According to r2SCAN+D3(BJ), antimony substituting for arsenic (site 2 of 2) in orpiment (As2S3) (on 1 of 16 sublattice sites) has a substitutional energy of -0.2 eV.
According to r2SCAN, zirconium substituting for tantalum in Cr2Ta2C3 (P-1) (on 1 of 10 sublattice sites) has a substitutional energy of -0.6 eV.
At the r2SCAN+SOC level, copper substituting for silver in Ba4AgIn (P4/mmm) (on 1 of 4 sublattice sites) (remark: doubtful: it includes the strain energy of another functional's geometry) shows a substitutional energy of 0.7 eV.
According to LDA, nitrogen substituting for carbon in Si7C (I-42m) (on 1 of 8 sublattice sites) (remark: doubtful: it includes the strain energy of another functional's geometry) has a substitutional energy of -0.9 eV.